First-principles data

Calculations on the fourth transition state in the aqueous cleavage of the V-O bond of VO(OH)2-OVO(OH)2 (a cluster model of V2O5) by H2O2 (keeping its O-O bond) (3 further explicit waters, etchant at 1 mol/L, a path on which the metal first binds the new group; at this point: V-O breaks) with ωB97M-V/SMD//B3LYP-D4 yield a Wiberg bond index of the V–O bond to the leaving group of 0.03, a q_IAO(central V) of 1.41 e and an intrinsic atomic orbital (IAO) charge of the departing oxygen of -0.74 e.
Calculations on the third transition state in the aqueous cleavage of the V-O bond of VO(OH)2-OVO(OH)2 (a cluster model of V2O5) by HF (3 further explicit waters, etchant at 1 mol/L, a path on which the metal first binds the new group; at this point: V-O breaks) with ωB97M-V/SMD//B3LYP-D4 yield a Wiberg bond index of the V–O bond to the leaving group of 0.10, a q_IAO(central V) of 1.47 e and an intrinsic atomic orbital (IAO) charge of the departing oxygen of -0.74 e.